Task: estimate the r²SCAN result for Zr2TiNiPd3As4 in Pm.
Answer: average Bader charge of Zr 1.69 e, average Bader charge of Ti 1.46 e, average Bader charge of Ni -0.12 e, average Bader charge of Pd -0.50 e and average Bader charge of As -0.80 e

Task: estimate the r²SCAN result for V$_{2}$Fe$_{3}$ in I4/mmm.
Answer: d ln M/d ln V 1.49 and bulk modulus of elasticity 146 GPa

Task: estimate the r²SCAN result for URh2Ge2 in I4/mmm.
Answer: free-carrier plasma energy without interband screening 2.87 eV, energy of the lowest-lying plasmon 15.93 eV, LSPR quality factor −ε′/ε″ (λ = 633 nm) 0.00, solar absorptance α$_{s}$ (opaque) 45 %, visible light transmittance of a 10 nm film 31 % and average imaginary part of the interband relative permittivity (800–2500 nm) 36

Q: What does r²SCAN give for CeCdAsN in P4/nmm?
A: The average volume per atom is 19.6 Å3/atom.